{"formula": "amorphous 3:1:2 indium-gallium-zinc oxide", "case": "metal atom (of those within 4 Å) whose 1s level changes most at an O vacancy (charge +2)", "xc": "HSE06 ΔSCF on r2SCAN geometries", "remark": "not checked against measurements; a learned potential made the glass; some sites include a lasting rearrangement of the glass", "1σ of the In 3d CLS (N = 12 sites with In as that atom) [eV]": 0.25, "1σ of the Zn 2p CLS (N = 9 sites with Zn as that atom) [eV]": 0.20}
{"formula": "amorphous 5:1:6 indium-gallium-zinc oxide", "case": "metal atom (of those within 4 Å) whose 1s level changes most at an O vacancy (charge +2)", "xc": "LAK ΔSCF on r2SCAN geometries", "remark": "not checked against measurements; a learned potential made the glass; some sites aren't minima in HSE06; some sites include a lasting rearrangement of the glass", "1σ of the In 3d CLS (N = 8 sites with In as that atom) [eV]": 0.21}